Simulation summary

RuCl2(CO)3 on Al-terminated RuAl(100) with 3.7 preadsorbed C2H5 per nm² (1.07 nm² of surface per periodic cell) was studied in RPBE//rev-vdW-DF2 (remark: the same calculation in rev-vdW-DF2 missed its lab check on clean surfaces; the layer rearranges into a higher form than its reference, and a lower one may exist), where its adsorption energy (negative if bound) equals -1.26 eV.

Within rev-vdW-DF2, (2,4-dimethylpentadienyl)(ethylcyclopentadienyl)ruthenium adsorbed on bare β-Mo2N(001) (coverage 0.69 per nm², intact) (remark: the same calculation in r2SCAN+rVV10 missed its lab check; partly dissociated, with a bond stretched by over 18%; the surface is metastable, as it has a lower form) is found to have an adsorption energy (negative if bound) of -3.31 eV.

Al(N(CH3)2)2(Me-amd) adsorbed on Al/Cu-terminated θ-CuAl2(101) (Me-amd: N,N'-dimethylacetamidinate) was studied in r²SCAN+rVV10//rev-vdW-DF2 (remark: the same calculation in rev-vdW-DF2 missed its lab check), where its adsorption energy (negative if bound) equals -2.54 eV and its formation energy (against Al(s), CH4(g), NH3(g) and H2(g)) equals 5.22 eV.

Si2Cl6/acac-covered CoSi2(111) (Si-terminated, 3.4 acac/nm²) (1.49 nm² cell, acac: acetylacetonate) was studied in r²SCAN+rVV10//rev-vdW-DF2 (remark: the same calculation in rev-vdW-DF2 missed its lab check on clean surfaces; the surface itself rearranges; the layer rearranges into a lower form than its reference; the layer has a lower arrangement that the search missed), where its adsorption energy (negative if bound) equals -0.48 eV.

AlH(CH3)2 adsorbed on Al/Ni-terminated NiAl(110) precovered with 22.4 Ni per nm² (0.94 nm² cell) was studied in r²SCAN+rVV10//rev-vdW-DF2 (remark: the same calculation in rev-vdW-DF2 missed its lab check on clean surfaces; the surface itself rearranges; may include the slab's own magnetism; the program warned about an electronic state; the layer rearranges into a higher form than its reference, and a lower one may exist; an adsorbed state may be short-lived; it may split as it lands), where its adsorption energy (negative if bound) equals -3.09 eV and its change in adsorption energy from the clean surface (positive if weaker) equals -1.01 eV.

Within r²SCAN+rVV10, BCl3 on TiN(111) capped by 1 ML F in the N lattice sites of the next layer (coverage 1.08 × 10¹⁴ cm⁻², molecular state) (remark: not checked against measurements; an idealized termination) is found to have an adsorption energy (negative if bound) of -0.36 eV.

Within optB88-vdW//rev-vdW-DF2, CH3* on Ru(0001) with C5H5 preadsorbed at 1.9 nm⁻² (1.59 nm² of surface per periodic cell) (remark: the same calculation in rev-vdW-DF2 missed its lab check on clean surfaces) is found to have an adsorption energy (negative if bound) of -2.19 eV.

Co(iPr-amd)2 adsorbed on Co/Si-terminated CoSi(100) precovered with 5.1 Cl per nm² (1.56 nm² cell, iPr-amd: N,N'-diisopropylacetamidinate) was studied in optB88-vdW//rev-vdW-DF2 (remark: the same calculation in rev-vdW-DF2 missed its lab check on clean surfaces; includes a transfer of charge that depends on the cell, and is probably overstated), where its adsorption energy (negative if bound) equals -2.10 eV.